Calculated properties

[PBE0-D3(BJ) on r2SCAN+rVV10 geometries] amorphous SiOCN (hydrogen content 11 at.%, cell composition Si40O40N18C10H14), one Ne atom, at one cell's lowest site, centred 2.57 Å from the nearest atom of the undisturbed glass, closest contact Ne to H 2.57 Å (remark: not checked against measurements; the glass is a bond-switching model): E_sol (vs. free gas, < 0 if bound) = -0.09 eV
[DFT (r2SCAN)] cubic purple plague in Fm-3m, V_Al–C complex, C next to 4 Al and 1 Au, host Au displaced off the lattice sites, including the vacancy's formation, C taken from CH4 with release of H2, removed Al referred to the pure element (remark: not checked against measurements): solution energy E_sol excluding zero-point energy = 5.10 eV, heat of solution with zero-point correction = 4.51 eV
[RPBE on r2SCAN geometries] cubic zirconium nitride in Fm-3m, Al replacing Zr (Al_Zr) (remark: not checked against measurements): E_sol(Al), μ_Al = E_bulk(Al), μ_Zr = E_bulk(Zr) = 2.32 eV
[rev-vdW-DF2 on r2SCAN+rVV10 geometries] OSG (SiCOH) with two methyl groups per three Si atoms (modeled as Si27C18O45H54), one NH3 molecule, at one cell's lowest site, centred 2.11 Å from the nearest atom of the undisturbed glass, closest contact H to H 2.22 Å (remark: not checked against measurements; the glass is a bond-switching model): E_sol (vs. free gas, < 0 if bound) = -0.31 eV
[PBE0-D3(BJ) on r2SCAN+rVV10 geometries] glassy Al2O3, one H2O molecule, at one cell's lowest site, centred 1.75 Å from the nearest atom of the undisturbed glass, closest contact H to O 1.36 Å (remark: not checked against measurements; a learned potential made the glass; bonds of the glass change; for the intact gas, which may also react with the glass): E_sol (vs. free gas, < 0 if bound) = -0.07 eV
[RPBE on r2SCAN geometries] Al3Sc in Pm-3m, Pd on Al's site, rich limits set by the pure elements or spontaneous vacancies, ignoring other compounds (remark: not checked against measurements): heat of solution of bulk palladium at the Al-rich limit = -1.23 eV, heat of solution of bulk palladium at the Sc-rich limit = -1.81 eV
[PBE0-D3(BJ) on r2SCAN+rVV10 geometries] amorphous hydrogenated silicon carbide (a-SiC:H) containing 42 at.% hydrogen (Si40C44H60 model), one NO molecule, at one cell's lowest site, centred 2.39 Å from the nearest atom of the undisturbed glass, closest contact O to H 2.42 Å (remark: not checked against measurements; the glass is a bond-switching model; the search can miss sites where the gas takes an electron or reacts): E_sol (vs. free gas, < 0 if bound) = -0.10 eV
[DFT (r2SCAN)] amorphous CaMgSi2O6 with one added Co atom, charge +2, Fermi level at mid-gap, mean over cells' lowest sites (remark: not checked against measurements; a learned potential made the glass): solution energy relative to bulk Co = 1.05 eV, solution energy relative to an isolated Co atom = -3.57 eV
[PBEsol on rescaled r2SCAN geometries] hexagonal tantalum nitride in P-62m, V_Ta–O complex, the lowest of the inequivalent Ta sites, O next to 3 Ta and 6 N, including the vacancy's formation, O taken from H2O with release of H2, removed Ta referred to the pure element (remark: not checked against measurements): solution energy E_sol excluding zero-point energy = 3.46 eV, energy of dissolution (r2SCAN ZPVE included) = 3.28 eV
[PBEsol on r2SCAN geometries] tetragonal dititanium nitride in P4_2/mnm, Li replacing Ti (Li_Ti), rich limits set by the pure elements or spontaneous vacancies, ignoring other compounds (remark: not checked against measurements): heat of solution of bulk lithium at the Ti-rich limit = 2.14 eV, heat of solution of bulk lithium at the N-rich limit = -0.07 eV
[RPBE on r2SCAN geometries] cubic RuTi in Pm-3m, Co replacing Ti (Co_Ti) (remark: not checked against measurements): E_sol(Co), μ_Co = E_bulk(Co), μ_Ti = E_bulk(Ti) = 2.04 eV
[r2SCAN+rVV10 on rescaled r2SCAN geometries] cubic tungsten in Im-3m, Br in an interstitial position (Br_i), most stable site, Br next to 5 W, host W displaced off the lattice sites, Br taken from HBr with release of H2 (remark: not checked against measurements; the small cell strains the interstitial, raising its energy): solution energy E_sol excluding zero-point energy = 11.93 eV, energy of dissolution (r2SCAN ZPVE included) = 11.96 eV